DFT results

CdZnSSe in P3m1 was studied in r²SCAN+D3(BJ) (remark: doubtful: it includes the strain energy of another functional's geometry), where its ΔE_f equals -0.80 eV per atom.

tetragonal CuSnO2 in P4/nmm, tetragonal was studied in rVV10, where its ΔE_f equals -1.01 eV per atom.

Within PBEsol, CsLiMn3O6 in C2 is found to have a ΔE_f of -1.70 eV per atom.

trigonal BaCa2Sb2 in P-3m1, trigonal was studied in PBE, where its ΔE_f equals -1.08 eV per atom.

monoclinic W3Hf4MoSi8 in Pm, monoclinic was studied in LDA, where its ΔE_f equals -0.44 eV per atom.

Within r²SCAN, rhombohedral TiVCN in R3m, rhombohedral is found to have a ΔE_f of -1.23 eV per atom.

Within PET-OMat-S (machine-learned potential), cubic NiPd in Pm-3m, cubic is found to have a ΔE_f of 0.06 eV per atom.

Within PBE, trigonal Li2W3O9 in P-3m1, trigonal (remark: doubtful: it includes the strain energy of another functional's geometry) is found to have a ΔE_f of -2.20 eV per atom.

Cu3CoSb2 in P4mm was studied in PBE (remark: doubtful), where its ΔE_f equals 0.09 eV per atom.

In the lab, SnS2 (P-3m1) shows a formation enthalpy of -153.6 kJ/mol (298 K). Within r²SCAN+D3(BJ), 2H-SnS2 is found to have a ΔE_f of -0.61 eV per atom.

Sn3GeC2 in Imm2 was studied in PET-MAD-S 1.6 (machine-learned potential), where its ΔE_f equals 0.68 eV per atom.

Ta2W3MoC6 in Cm was studied in PET-OMat-S (machine-learned potential), where its ΔE_f equals -0.22 eV per atom.

Within LDA, cubic BeY3PS4 in P-43m, cubic is found to have a ΔE_f of -1.72 eV per atom.

tetragonal Sn3Se2Te in I4/mmm, tetragonal was studied in PET-OMat-S (machine-learned potential), where its ΔE_f equals -0.37 eV per atom.

Within PET-OMat-S (machine-learned potential), La2NiSi6 in Amm2 is found to have a ΔE_f of -0.47 eV per atom.

Within PBE, monoclinic Pt2Ni2GeSi3 in Pm, monoclinic is found to have a ΔE_f of -0.54 eV per atom.

Within PBE, rhombohedral ScGaMgO4 in R3m, rhombohedral is found to have a ΔE_f of -2.72 eV per atom.

Within PBEsol, monoclinic CoGe is found to have a ΔE_f of -0.30 eV per atom.

Within SevenNet-0 (machine-learned potential), tetragonal TiHfCN in I-4m2, tetragonal is found to have a ΔE_f of -1.40 eV per atom.

Within PET-MAD-S 1.6 (machine-learned potential), cubic Li3Ag in Fm-3m, cubic is found to have a ΔE_f of -0.12 eV per atom.

K5AgSe3 in P-62m was studied in PBE, where its ΔE_f equals -0.86 eV per atom.

Measurements on PbTe (B1, Fm-3m) find a formation enthalpy of -73.2 kJ/mol, or -0.379 eV/atom (298 K). Within WC, orthorhombic PbTe in Cmcm, orthorhombic is found to have a ΔE_f of -0.32 eV per atom.

Within PBEsol, monoclinic PbSi5C2Ge4 in Cm, monoclinic (remark: doubtful: it includes the strain energy of another functional's geometry) is found to have a ΔE_f of 0.31 eV per atom.

Within LDA, rhombohedral Y3GaAl4O12 in R3, rhombohedral (remark: doubtful: it includes the strain energy of another functional's geometry) is found to have a ΔE_f of -3.63 eV per atom.

Within LDA, SnCd3Se2Te2 in P4mm (remark: doubtful: it includes the strain energy of another functional's geometry) is found to have a ΔE_f of -0.32 eV per atom.

Within PBE, cubic Hf3NbN4 in Pm-3m, cubic is found to have a ΔE_f of -1.57 eV per atom.

Ag2GaBC2 in P-6m2 was studied in SevenNet-0 (machine-learned potential), where its ΔE_f equals 0.90 eV per atom.

Within r²SCAN, monoclinic ScIn2AlO6 in Cm, monoclinic (remark: doubtful: it includes the strain energy of another functional's geometry) is found to have a ΔE_f of -2.59 eV per atom.

Within LDA, MgIr2O4 in Fd-3m (remark: doubtful: it includes the strain energy of another functional's geometry) is found to have a ΔE_f of -1.28 eV per atom.

Within LDA, orthorhombic HfTa2TiO8 in Cmmm, orthorhombic (remark: doubtful: it includes the strain energy of another functional's geometry) is found to have a ΔE_f of -3.27 eV per atom.

tetragonal CeB5C in P4mm, tetragonal was studied in MACE-MPA-0 (machine-learned potential), where its ΔE_f equals -0.44 eV per atom.

Within PBEsol, tetragonal ScTaPd6 in P4/mmm, tetragonal is found to have a ΔE_f of -0.71 eV per atom.